Relaxed structures from a DFT study of these cases:
- C on O's site with added H near the interface of amorphous HfO2 on amorphous InGa3Zn2O8
- C on O's site near the interface of amorphous HfO2 on amorphous InGa3Zn2O8

They can include metastable forms and reference structures, such as a clean host or a free molecule. Learned potentials proposed many of the starting structures, and made any amorphous part.

A periodic cell (CGa30Hf40In10O159Zn20, charge +4), relaxed in HSE06:
260
Lattice="11 0 0 0 11 0 0 0 25.96" pbc="T T T"
O 6.381 8.375 0.028
Ga 0.924 4.886 0.168
O 0.654 1.378 0.377
Ga 1.901 9.326 0.529
O 4.455 10.909 0.628
O 4.61 5.71 0.732
O 0.615 8.046 0.845
Zn 4.94 1.813 0.921
O 10.365 5.83 0.937
O 3.526 8.419 0.892
In 9.761 2.423 0.993
O 7.804 9.93 1.348
O 1.924 5.585 1.617
O 7.281 5.806 1.709
Zn 7.402 0.818 1.761
Zn 7.197 7.922 1.775
In 9.871 9.785 1.825
O 1.108 10.356 1.889
O 3.257 1.928 1.996
Zn 5.815 4.517 2.035
Ga 1.477 1.287 2.083
Ga 4.631 9.728 2.065
O 6.328 2.582 2.161
Zn 2.758 3.806 2.163
Ga 0.601 6.792 2.287
O 9.143 7.737 2.318
O 9.448 0.861 2.439
In 3.577 6.762 2.402
O 0.889 3.112 2.473
O 9.055 3.695 2.486
Ga 9.022 5.579 2.497
O 5.373 8.064 2.802
O 5.87 0.03 2.96
O 4.182 4.695 3.216
O 1.818 7.833 3.222
O 3.437 10.159 3.408
O 10.707 5.774 3.547
Zn 4.159 1.014 3.554
Zn 7.703 2.927 3.59
Ga 1.597 9.688 3.647
Ga 0.35 4.092 3.944
O 1.219 0.742 3.99
O 10.367 9.599 3.964
O 8.29 6.012 4.26
In 10.136 0.744 4.448
Ga 6.822 10.63 4.447
In 9.131 7.91 4.47
O 3.798 6.807 4.644
Ga 5.613 7.839 4.65
O 7.221 8.886 4.671
O 8.096 0.923 4.956
O 3.732 2.081 5.043
O 10.34 2.924 4.981
Ga 3.606 4.917 4.967
O 6.819 3.593 5.117
O 1.794 4.575 5.103
O 1.749 9.364 5.496
Ga 7.361 5.247 5.595
Ga 2.873 7.98 5.708
In 2.012 1.296 5.832
O 6.136 6.555 5.818
O 5.876 0.255 5.909
Zn 5.231 2.794 5.965
O 4.618 8.714 6.201
O 9.814 7.755 6.446
O 10.819 0.167 6.465
Zn 0.128 9.155 6.529
O 4.245 4.405 6.613
Ga 7.452 1.096 6.731
Ga 10.426 3.262 6.768
Zn 1.573 5.21 6.966
Ga 4.697 10.39 6.986
O 2.111 7.132 7.135
O 1.06 2.5 7.215
O 3.027 0.117 7.259
O 8.072 5.307 7.348
O 10.708 4.951 7.392
Zn 5.768 7.452 7.425
O 6.31 2.281 7.533
O 9.058 2.277 7.566
Ga 9.572 6.39 7.624
O 8.227 10.741 7.831
Ga 9.92 0.537 7.986
Ga 4.179 4.385 8.488
O 0.504 9.43 8.521
In 7.553 3.688 8.577
Ga 2.104 10.345 8.642
O 5.573 10.497 8.599
O 4.61 6.618 8.703
O 2.437 4.99 8.78
Ga 2.9 7.142 8.806
O 7.106 7.917 8.816
Zn 1.764 2.352 8.921
Ga 7.19 9.721 9.044
Zn 5.406 1.476 9.181
O 3.773 2.602 9.151
O 3.25 9.026 9.233
O 5.798 4.481 9.319
O 9.93 7.021 9.39
O 10.183 0.821 9.763
Ga 0.326 8.161 9.862
O 1.988 0.571 9.985
In 6.282 6.373 10.027
O 7.157 2.231 10.064
O 1.712 6.971 10.201
Ga 8.577 1.185 10.51
O 8.103 4.972 10.464
O 1.153 3.158 10.569
Ga 1.735 5.03 10.584
Ga 4.047 9.713 10.725
O 7.752 10.545 10.684
O 4.713 0.532 10.906
Ga 9.475 6.082 10.957
Zn 0.509 0.047 11.147
In 3.192 2.226 11.208
O 5.694 9.058 11.317
O 3.278 4.36 11.457
O 0.387 9.092 11.456
O 0.068 5.281 11.564
Zn 7.319 3.543 11.732
Ga 6.246 10.784 11.725
O 5.382 6.417 11.82
O 8.77 2.16 12.069
In 10.7 3.138 12.106
O 3.138 9.485 12.291
Ga 4.553 4.989 12.558
C 9.064 7.171 12.601
O 0.074 1.072 12.711
Ga 1.65 8.448 12.666
O 5.914 3.784 12.941
Zn 5.835 7.91 12.898
O 2.824 1.428 13.001
O 2.071 6.649 13.017
O 7.934 7.497 13.078
O 5.936 0.232 13.412
O 10.063 7.241 13.381
Zn 3.895 10.845 13.545
Zn 9.325 1.06 13.607
O 9.593 4.377 13.578
O 1.107 3.575 13.672
Hf 0.444 5.463 13.818
Hf 1.367 1.559 14.382
O 4.302 5.321 14.381
O 1.756 8.575 14.522
O 5.058 7.979 14.633
O 8.345 0.064 14.934
Hf 3.171 7.037 14.851
Zn 8.515 6.876 15.036
O 7.478 2.742 15.133
Hf 5.785 4.02 15.085
O 2.752 10.975 15.13
Hf 6.527 0.922 15.244
O 4.885 2.143 15.194
O 10.176 2.139 15.179
O 0.289 10.896 15.222
O 1.718 5.751 15.421
O 7.317 5.369 15.537
Hf 9.15 3.89 15.577
O 10.138 5.769 15.566
O 5.261 10.456 15.821
O 2.221 2.278 16.086
O 7.896 8.267 16.205
Hf 1.466 9.59 16.293
Hf 9.725 0.481 16.361
Hf 5.955 8.633 16.373
Hf 3.871 0.933 16.558
O 3.005 8.027 16.678
O 10.995 7.981 16.766
O 0.04 3.911 17.076
O 5.569 4.04 17.101
Hf 0.566 6.041 17.06
O 5.419 6.993 17.4
O 5.897 1.178 17.513
O 8.486 4.23 17.536
O 10.853 10.291 17.631
O 2.742 10.546 17.698
Hf 1.809 3.137 17.823
Hf 6.905 5.581 17.811
Hf 9.318 8.54 17.814
O 9.557 1.744 17.912
O 8.4 10.378 17.859
O 2.217 5.115 18.029
O 3.529 2.114 18.267
O 5.497 9.382 18.297
O 8.298 6.929 18.588
Hf 3.812 8.054 18.586
O 1.013 1.608 18.822
Hf 5.437 2.88 18.829
Hf 9.93 3.6 18.852
O 10.744 5.78 18.914
O 1.747 7.691 19.099
Hf 10.104 0.339 19.329
Hf 6.514 10.954 19.336
O 6.155 4.804 19.47
Hf 2.755 0.471 19.574
O 10.143 8.508 19.645
O 7.071 2.117 19.744
O 3.892 6.445 19.739
O 4.797 0.893 20.032
O 0.906 3.846 20.024
Hf 1.795 5.756 19.963
O 3.364 9.485 20.127
O 8.815 4.558 20.182
O 0.862 10.745 20.327
O 8.402 10.869 20.342
O 9.891 2.114 20.469
O 4.396 3.408 20.516
Hf 9.475 6.508 20.453
Hf 0.98 8.777 20.681
O 6.237 9.772 21.055
O 2.476 1.698 21.224
Hf 4.807 5.3 21.247
Hf 7.692 3.245 21.326
O 0.431 6.774 21.303
O 8.089 7.681 21.33
Hf 0.631 2.344 21.484
O 2.687 5.549 21.757
Hf 4.475 9.051 21.921
Hf 8.184 9.619 21.922
O 6.702 4.875 22.029
O 10.34 9.437 22.041
Hf 4.328 2.042 22.092
O 5.371 7.17 22.06
O 2.388 8.391 22.168
O 9.192 5.664 22.398
O 6.338 2.124 22.503
O 4.248 10.976 22.54
O 4.315 3.989 22.946
O 8.775 2.835 22.97
Hf 7.317 6.65 22.951
O 0.554 3.522 23.064
Hf 1.731 6.734 23.128
O 0.505 0.97 23.214
O 7.335 8.657 23.578
O 8.765 10.774 23.57
Hf 10.767 10.179 23.814
Hf 9.71 4.423 23.896
O 0.457 8.216 24.025
O 4.367 8.928 24.032
O 3.266 1.75 24.085
Hf 7.22 2.166 24.408
O 3.207 6.336 24.422
O 0.393 5.797 24.503
O 5.901 5.941 24.494
Hf 1.34 2.206 24.646
Hf 3.997 10.867 24.571
O 6.155 0.309 24.654
O 8.634 6.43 24.684
Hf 4.24 4.471 24.837
O 1.986 10.326 24.968
O 8.17 3.846 25.151
Hf 7.577 9.969 25.2
Hf 4.751 7.453 25.348
O 5.548 3.001 25.402
Hf 10.273 7.364 25.41
O 10.78 3.507 25.494
O 9.69 9.392 25.536
O 2.421 3.822 25.57
Zn 7.316 5.432 25.809
O 8.272 1.215 25.899

A periodic cell (Ga30Hf40In10O160Zn20), relaxed in r2SCAN:
260
Lattice="11 0 0 0 11 0 0 0 25.96" pbc="T T T"
Zn 7.184 5.388 0.029
O 6.382 8.373 0.026
Ga 0.887 4.888 0.238
O 0.652 1.375 0.459
O 4.59 5.787 0.607
Ga 1.903 9.335 0.586
O 4.396 10.867 0.638
Zn 4.98 1.767 0.946
O 3.487 8.385 0.912
O 10.387 5.876 1.023
O 0.497 8.146 1.035
In 9.698 2.403 1.063
O 7.866 9.899 1.355
O 1.966 5.628 1.615
Zn 7.47 0.774 1.836
Zn 7.18 7.905 1.766
O 6.523 2.428 1.854
Zn 2.834 3.749 1.944
O 7.269 5.706 1.927
In 9.913 9.75 1.873
O 1.183 10.364 1.989
O 3.313 1.847 2.07
Ga 4.625 9.773 2.125
Ga 1.514 1.285 2.164
In 3.766 6.594 2.38
Ga 0.719 6.8 2.389
O 9.485 0.837 2.549
O 0.977 3.119 2.51
O 8.991 7.64 2.529
O 9.176 3.725 2.599
Zn 6.245 4.12 2.665
Ga 9.069 5.614 2.679
O 5.405 8.105 2.748
O 5.892 0.059 2.959
O 4.288 4.483 3.042
O 1.982 7.795 3.38
O 3.486 10.19 3.528
O 10.821 5.777 3.621
Zn 4.221 1.074 3.731
Ga 1.654 9.732 3.765
Ga 0.452 4.072 3.997
O 10.346 9.554 3.985
O 1.278 0.739 4.088
Zn 8.45 3.051 4.255
O 4.01 6.538 4.537
In 10.192 0.595 4.585
O 6.667 3.602 4.597
Ga 5.603 7.9 4.589
In 8.923 8.019 4.611
Ga 6.792 10.894 4.553
O 8.554 5.725 4.707
O 7.136 9.118 4.725
Ga 3.758 4.405 4.839
O 3.66 2.423 5.063
O 10.338 2.908 5.051
O 1.923 4.597 5.06
O 8.161 1.009 5.217
Ga 2.797 7.688 5.332
O 1.697 9.174 5.545
O 5.412 0.507 5.596
O 6.475 6.783 5.703
Ga 6.712 4.986 5.784
In 2.026 1.382 5.963
O 4.489 8.592 5.99
O 4.87 4.492 6.434
O 9.788 7.571 6.43
Zn 5.093 2.383 6.479
Ga 9.307 5.793 6.468
O 10.975 0.628 6.593
Zn 0.497 8.256 6.739
Ga 4.654 10.272 6.705
Ga 10.583 2.962 6.964
Zn 1.606 4.949 6.987
O 2.093 6.967 6.967
O 3.033 0.003 7.138
Ga 7.979 1.106 7.155
O 10.668 4.826 7.162
O 7.867 4.92 7.247
O 1.39 2.821 7.312
Zn 5.695 7.492 7.314
O 8.583 10.401 7.631
O 6.607 2.136 7.714
O 9.188 2.33 7.915
Ga 10.34 10.778 8.121
O 5.671 10.259 8.183
O 4.077 2.566 8.351
Ga 4.52 4.433 8.409
O 0.653 9.374 8.414
O 7.133 7.784 8.484
O 4.642 6.488 8.585
Ga 2.89 7.045 8.688
Ga 2.3 10.305 8.664
O 2.663 4.931 8.752
Zn 5.445 1.15 9.035
In 7.91 3.739 9.041
Ga 7.296 9.551 8.984
Zn 2.172 2.496 9.107
O 3.329 8.863 9.21
O 5.989 4.442 9.522
O 9.386 8.376 9.675
O 7.397 0.331 9.793
O 10.515 0.443 9.793
O 2.224 0.682 9.804
O 1.386 6.889 9.876
In 6.478 6.517 10.039
Ga 0.223 8.36 10.102
O 0.739 3.492 10.309
Ga 1.643 5.064 10.36
O 8.278 5.435 10.476
Ga 8.972 0.84 10.629
Ga 4.504 9.45 10.556
O 4.893 0.279 10.719
O 6.317 9.014 10.719
O 8.7 2.689 10.814
O 9.638 8.001 11.137
Zn 1.044 0.346 11.29
O 0.936 9.35 11.48
In 3.915 2.134 11.561
Ga 6.646 10.845 11.605
O 5.289 6.746 11.733
O 2.785 4.763 11.834
Ga 9.116 6.318 11.837
In 10.461 3.251 12.008
O 8.537 10.633 11.952
O 10.887 5.64 12.213
O 3.666 9.212 12.163
Zn 7.423 3.295 12.322
Ga 4.492 5.322 12.519
O 10.829 1.189 12.608
O 6.619 1.523 12.586
Ga 2.056 8.54 12.642
O 2.53 0.884 12.793
O 5.838 4.132 12.989
O 7.952 7.092 13.029
Zn 6.174 8.101 12.96
O 2.712 6.866 13.051
O 5.906 10.174 13.238
O 8.981 3.927 13.374
Hf 1.441 5.249 13.409
Zn 9.623 10.82 13.441
O 1.068 3.338 13.593
Zn 3.909 10.536 13.552
Hf 1.25 1.395 14.287
Hf 6.492 0.829 14.463
O 4.144 5.276 14.46
O 1.882 8.609 14.502
Zn 8.322 6.666 14.8
O 5.242 7.99 14.815
O 8.228 10.871 14.92
O 4.815 2.014 14.986
Hf 3.429 7.154 15
O 0.074 10.715 15.024
Hf 5.665 3.939 15.075
O 7.35 2.595 15.188
O 2.728 10.898 15.15
O 10.186 2.085 15.271
O 1.71 5.859 15.305
O 9.93 5.653 15.413
Hf 9.04 3.789 15.463
O 7.157 5.237 15.575
O 5.38 10.573 15.754
O 2.202 2.245 15.922
O 7.985 7.984 16.152
Hf 9.502 0.533 16.273
Hf 1.41 9.556 16.255
Hf 3.964 0.913 16.498
Hf 6.205 8.866 16.527
O 10.959 7.956 16.704
Hf 0.37 5.955 16.801
O 2.905 8.091 16.752
O 10.916 3.851 17.008
O 5.365 4.031 17.107
O 5.444 7.139 17.422
O 8.396 4.17 17.522
Hf 1.74 3.1 17.622
O 10.565 10.309 17.551
O 5.719 1.175 17.733
Hf 6.829 5.581 17.729
O 7.819 10.014 17.704
O 2.6 10.609 17.681
Hf 9.226 8.47 17.758
O 2.095 5.068 17.901
O 9.277 1.632 17.965
O 3.428 2.119 18.235
O 5.315 9.495 18.342
O 8.227 6.88 18.619
Hf 3.797 8.089 18.574
O 0.823 1.701 18.715
Hf 9.848 3.531 18.789
O 10.699 5.819 18.792
Hf 5.34 2.902 18.855
O 1.736 7.731 19.125
Hf 10.158 0.366 19.339
Hf 6.476 10.994 19.294
O 6.117 4.825 19.441
Hf 2.747 0.504 19.548
O 3.853 6.409 19.649
O 10.114 8.491 19.602
O 6.995 2.136 19.823
Hf 1.726 5.762 19.828
O 4.692 0.95 20.149
O 0.772 3.913 20.098
O 8.823 4.524 20.188
O 3.333 9.521 20.153
O 0.882 10.739 20.248
O 8.414 10.791 20.201
Hf 9.446 6.485 20.398
O 9.846 2.085 20.521
O 4.288 3.452 20.512
Hf 0.952 8.768 20.667
O 6.213 9.818 21.082
O 2.367 1.73 21.218
Hf 4.748 5.338 21.205
O 0.371 6.764 21.266
O 8.078 7.665 21.323
Hf 7.66 3.267 21.357
Hf 0.567 2.471 21.521
O 2.625 5.57 21.667
Hf 4.435 9.09 21.921
Hf 8.158 9.606 21.868
O 6.654 4.899 22.004
O 5.327 7.203 22.044
O 10.342 9.451 22.014
Hf 4.265 2.063 22.078
O 2.341 8.388 22.181
O 9.149 5.654 22.449
O 6.282 2.154 22.547
O 4.196 0.008 22.566
O 4.248 4.032 22.934
O 8.734 2.861 23.032
Hf 7.301 6.642 22.978
Hf 1.682 6.701 23.083
O 0.52 3.568 23.159
O 0.443 0.987 23.272
O 8.739 10.746 23.521
O 7.331 8.648 23.569
Hf 10.738 10.164 23.808
Hf 9.641 4.446 23.988
O 4.324 8.968 24.028
O 3.186 1.762 24.1
O 0.433 8.193 24.05
O 3.187 6.356 24.341
Hf 7.18 2.165 24.455
O 5.919 5.945 24.488
O 0.376 5.795 24.561
Hf 3.95 10.89 24.593
O 6.132 0.299 24.694
Hf 1.281 2.192 24.701
Hf 4.226 4.489 24.843
O 8.608 6.411 24.786
O 1.935 10.318 25.002
O 8.106 3.854 25.248
Hf 7.587 9.975 25.198
O 5.471 2.978 25.325
Hf 4.725 7.473 25.327
Hf 10.262 7.348 25.46
O 9.682 9.376 25.525
O 10.736 3.512 25.575
O 2.42 3.812 25.682
O 8.357 1.145 25.829

A periodic cell (Ga30Hf40In10O160Zn20), relaxed in r2SCAN:
260
Lattice="11 0 0 0 11 0 0 0 25.96" pbc="T T T"
Zn 7.235 5.375 0.025
O 6.385 8.339 0.019
Ga 0.891 4.861 0.235
O 0.681 1.329 0.448
O 4.594 5.742 0.625
Ga 1.889 9.312 0.573
O 4.375 10.844 0.613
O 3.473 8.35 0.902
Zn 5.033 1.709 1.041
O 10.387 5.841 1.016
O 0.489 8.116 1.04
In 9.781 2.361 1.098
O 7.92 9.808 1.324
O 1.939 5.6 1.626
Zn 7.496 0.685 1.752
Zn 7.18 7.876 1.791
O 7.257 5.664 1.929
In 9.94 9.7 1.912
Zn 2.787 3.711 1.987
O 1.182 10.325 1.986
O 3.319 1.818 2.072
O 6.57 2.396 2.098
Ga 4.591 9.696 2.08
Ga 1.524 1.231 2.173
In 3.708 6.572 2.396
Ga 0.658 6.747 2.411
O 9.469 0.8 2.55
O 0.938 3.061 2.496
O 9.159 3.658 2.631
Zn 6.082 4.208 2.583
O 8.996 7.576 2.572
O 5.375 8.024 2.744
Ga 9.024 5.543 2.764
O 5.887 10.958 2.824
O 4.213 4.487 3.067
O 1.91 7.751 3.428
O 3.468 10.106 3.502
O 10.776 5.697 3.642
Zn 4.141 0.98 3.729
Zn 7.986 2.671 3.773
Ga 1.62 9.693 3.798
Ga 0.413 3.987 4.027
O 10.371 9.543 4.025
O 1.297 0.684 4.094
Ga 6.76 10.786 4.43
In 10.193 0.61 4.635
O 3.954 6.491 4.578
Ga 5.543 7.846 4.6
In 8.923 8.015 4.642
O 6.501 3.574 4.65
O 8.486 5.685 4.739
O 7.097 9.037 4.704
Ga 3.713 4.434 4.912
O 3.652 2.427 5.021
O 8.067 0.996 5.087
O 10.459 2.776 5.085
O 1.877 4.569 5.09
O 5.373 0.448 5.449
Ga 2.751 7.652 5.381
O 1.715 9.191 5.613
Ga 6.815 5.01 5.729
O 6.389 6.751 5.749
In 2.021 1.415 5.95
Zn 5.389 2.466 6.001
O 4.448 8.558 6.005
O 9.787 7.508 6.444
Ga 9.353 5.724 6.472
O 4.796 4.396 6.58
Ga 4.633 10.261 6.641
O 10.957 0.606 6.715
Zn 0.45 8.298 6.749
Ga 7.868 1.073 7.029
Ga 10.588 2.845 6.966
Zn 1.578 4.899 7.034
O 2.019 6.94 7.005
O 3.103 0.123 7.194
O 10.648 4.721 7.212
O 7.865 4.928 7.253
O 1.423 2.799 7.386
Zn 5.73 7.496 7.376
O 6.456 2.102 7.611
O 8.487 10.435 7.607
O 9.08 2.272 7.828
O 5.722 10.23 8.072
Ga 10.187 10.815 8.265
Ga 4.551 4.397 8.519
O 7.2 7.747 8.537
O 0.505 9.348 8.506
Ga 2.207 10.302 8.567
O 2.719 4.947 8.747
O 4.679 6.536 8.7
Ga 2.902 7 8.669
Zn 5.315 1.028 8.9
In 7.78 3.595 8.875
Ga 7.311 9.539 8.994
O 3.23 8.86 9.107
Zn 2.038 2.434 9.183
O 4.071 2.607 9.259
O 6.085 4.509 9.584
O 7.214 0.431 9.843
O 1.976 0.601 9.778
O 10.277 0.685 9.887
In 6.431 6.61 10.124
O 1.6 6.847 10.101
Ga 0.311 8.228 10.075
O 9.013 9.327 10.05
O 9.472 7.92 10.166
O 0.921 3.603 10.436
O 4.583 0.184 10.605
Ga 2.085 5.003 10.552
Ga 4.294 9.323 10.568
Ga 8.703 1.039 10.726
O 6.142 9.048 10.665
O 8.678 2.921 10.838
O 8.165 5.726 11.007
Zn 0.788 0.162 11.173
In 4.104 2.183 11.46
O 3.533 4.301 11.532
Ga 6.319 10.908 11.485
O 0.622 9.236 11.584
In 10.573 3.106 11.922
O 5.311 6.814 11.911
Ga 9.121 7.013 11.87
O 3.35 9.015 12.118
Zn 7.8 4.202 12.171
O 8.14 0.271 12.326
O 5.917 1.618 12.389
O 10.847 6.697 12.441
O 10.907 1.113 12.633
Ga 4.658 5.28 12.618
Ga 1.756 8.141 12.569
O 2.737 1.193 12.742
O 6.137 4.215 13.023
O 2.378 6.416 13.032
Zn 6.121 8.196 13.087
O 5.741 10.169 13.149
O 8.102 7.776 13.179
Zn 3.748 10.475 13.346
O 9.519 4.302 13.388
Zn 9.626 10.797 13.423
O 1.107 3.519 13.463
Hf 0.599 5.411 13.82
Hf 6.565 0.839 14.216
Hf 1.377 1.517 14.189
O 1.831 8.458 14.431
O 4.37 5.274 14.513
Zn 8.439 6.798 14.776
Hf 3.359 7.015 14.908
O 5.141 8.006 14.883
O 5.011 2.046 14.995
O 7.595 2.615 14.988
O 0.188 10.808 15.014
O 2.815 10.859 15.029
O 8.292 10.88 14.951
Hf 5.88 3.93 15.058
O 10.358 2.215 15.225
O 10.194 5.796 15.377
O 7.4 5.264 15.512
O 1.794 5.7 15.457
Hf 9.163 3.898 15.551
O 5.581 10.645 15.666
O 2.364 2.281 15.794
Hf 1.454 9.554 16.136
Hf 9.6 0.668 16.18
O 7.969 7.955 16.218
Hf 4.098 0.879 16.405
Hf 6.184 8.878 16.531
O 2.855 7.951 16.704
O 10.98 8.026 16.726
O 0.015 3.988 16.983
Hf 0.599 6.115 17.025
O 5.57 4.026 17.086
Hf 1.824 3.117 17.481
O 8.525 4.246 17.515
O 5.491 7.13 17.5
O 10.441 10.349 17.518
O 2.566 10.627 17.565
O 5.756 1.173 17.725
Hf 6.901 5.61 17.776
Hf 9.204 8.508 17.789
O 7.681 9.901 17.832
O 9.304 1.72 17.899
O 2.212 5.021 18.029
O 3.476 2.11 18.153
O 5.156 9.551 18.237
Hf 3.781 8.024 18.534
O 0.83 1.814 18.611
O 8.293 6.865 18.666
Hf 5.371 2.896 18.834
Hf 9.992 3.585 18.823
O 10.747 5.739 18.862
O 1.711 7.606 19.058
Hf 10.135 0.422 19.276
Hf 6.466 10.962 19.278
O 6.149 4.828 19.447
Hf 2.753 0.499 19.461
O 10.161 8.434 19.596
O 3.885 6.438 19.746
O 6.988 2.095 19.82
Hf 1.789 5.69 19.958
O 4.668 0.913 20.118
O 3.252 9.481 20.095
O 0.864 10.743 20.127
O 0.774 3.913 20.244
O 8.844 4.503 20.18
O 8.446 10.787 20.185
Hf 9.49 6.464 20.439
O 9.867 2.097 20.497
O 4.309 3.437 20.499
Hf 0.997 8.763 20.608
O 6.222 9.759 21.027
O 2.372 1.683 21.172
Hf 4.806 5.303 21.248
Hf 7.704 3.221 21.34
O 0.433 6.755 21.288
O 8.113 7.642 21.336
Hf 0.573 2.393 21.572
O 2.689 5.527 21.756
Hf 8.187 9.588 21.845
Hf 4.431 9.041 21.902
O 6.711 4.861 22.011
O 10.398 9.422 21.99
Hf 4.276 2.017 22.052
O 5.368 7.17 22.075
O 2.369 8.368 22.155
O 6.301 2.113 22.532
O 9.195 5.634 22.454
O 4.225 10.958 22.535
O 8.778 2.811 23.009
O 4.318 3.975 22.958
Hf 7.328 6.616 22.993
Hf 1.71 6.697 23.117
O 0.556 3.519 23.186
O 0.472 0.953 23.266
O 7.347 8.628 23.547
O 8.763 10.723 23.491
Hf 10.774 10.121 23.795
Hf 9.667 4.401 23.98
O 4.335 8.92 24.01
O 3.217 1.725 24.065
O 0.485 8.168 24.067
Hf 7.189 2.124 24.442
O 3.204 6.305 24.369
O 0.385 5.762 24.549
O 5.937 5.905 24.499
Hf 3.973 10.85 24.577
O 6.152 0.253 24.678
Hf 1.32 2.16 24.71
O 8.617 6.394 24.783
Hf 4.258 4.432 24.874
O 1.944 10.29 24.979
O 8.099 3.835 25.192
Hf 7.611 9.918 25.173
Hf 4.732 7.425 25.335
O 5.511 2.917 25.422
Hf 10.279 7.315 25.462
O 9.693 9.333 25.465
O 10.748 3.475 25.575
O 2.433 3.777 25.677
O 8.341 1.133 25.85
